First-principles data

formula; space group; case; theory; result; experiment
ordered Zn0.5Hg0.5S0.5Se0.5; R3m; ε_[11-20] = -1%, uniaxial; DFT-PBEsol; "a 4.076 angstrom; lattice constant c 20.00 angstrom; ρ 6.577 g/cm³; average nearest-neighbor distance ⟨d_NN⟩ 2.402 angstrom; d_min(Zn–first shell) 2.305 angstrom; longest Zn bond length in the first coordination shell 2.473 angstrom"; -
PbPtF6; R-3m; -; DFT-PBEsol; "a 7.288 angstrom; lattice constant c 7.058 angstrom; ρ 7.922 g/cm³; average nearest-neighbor distance ⟨d_NN⟩ 2.042 angstrom"; a = 7.23, c = 7.07 Å (BaGeF6 type, powder), density 7.98 g/cm³ (BaGeF6 type, powder)